Experimentally, GaP (cubic, F-43m) has a formation enthalpy of -102 kJ/mol. Calculations on GaP (R-3m) with r2SCAN yield a formation enthalpy of -0.37 eV/atom.
Calculations on Ta$_{2}$W$_{2}$Se$_{5}$Te$_{3}$ (P3m1) (-2.25% biaxial strain parallel to (0001)) with PBE+D3(BJ) yield a calculated band-gap energy of 0.00 eV.
Calculations on MgCd2 (C2/m) with r2SCAN yield a near-Fermi-level density of states (DOS, window half-width ≈ 0.2 eV) of 0.258 states/eV per atom.
Calculations on CdC$_{6}$ (P6/mmm) with PBE yield a mean atomic volume of 18.9 Å³ per atom.